{"formula": "polar o-phase (Pca21) Hf₀.₅Zr₀.₅O₂ (100) film with 6 layers of metal ions and vacuum on both sides", "case": "polar axis: c, cation order: alternating Hf/Zr planes, biaxial strain: +1.5%, adsorbates: none", "xc": "r2SCAN on r2SCAN+rVV10 geometries", "remark": "not checked against measurements; it may have no barrier to the lower form; only metastable", "surface formation energy (mean of both faces, relative to the equally strained crystal) [J m-2]": 1.59, "energy above the unstrained bulk P21/c phase [meV per cation]": 502.8, "vacuum level difference between the polar faces (positive minus negative) [eV]": -0.17}
{"formula": "polar o-phase (Pca21) ZrO₂ (111) film with 5 layers of metal ions and vacuum on both sides", "case": "substitutional N (positive side) and F (negative side) on O sites, 1 of each per 46 Å², polar c-axis", "xc": "one-shot HSE06 on r2SCAN+rVV10 orbitals and geometries", "remark": "not checked against measurements", "surface formation energy (mean of both faces, relative to the crystal and free HF and NH3 and H2O at 0 K) [J m-2]": 1.25, "energy relative to the bulk monoclinic (P21/c) phase and free HF and NH3 and H2O at 0 K [meV per cation]": 419.3, "total energy of the corresponding bulk phase relative to the bulk m-phase (P21/c) [meV per cation]": 62.4, "energy change from the bare film (per pair of charges put on the faces, taking up HF and NH3 and giving off H2O, negative if favorable) [eV]": 0.025, "Δ(E_vac − E_VBM) relative to the bare film (bulk VBM, mean of the two faces) [eV]": -0.44}
{"formula": "polar o-phase (Pca21) HfO₂ (101) film with 6 layers of metal ions and vacuum on both sides", "case": "P_s along c, 1 × (F⁻ adsorbed on the + face, F replacing O on the − face) per cell of area 36 Å²", "xc": "PBEsol on r2SCAN+rVV10 geometries", "remark": "not checked against measurements", "surface formation energy (mean of both faces, relative to the crystal and free HF and H2O at 0 K) [J m-2]": 1.05, "total energy referenced to the monoclinic (P21/c) bulk crystal and isolated HF and H₂O at T = 0 K [meV per cation]": 458.0, "total energy of the corresponding bulk phase relative to the bulk m-phase (P21/c) [meV per cation]": 60.0, "energy of reaction of HF with the clean slab to give surface charges and H₂O, per charge pair (negative if downhill) [eV]": -4.085, "vacuum level difference between the polar faces (positive minus negative) [eV]": -0.40}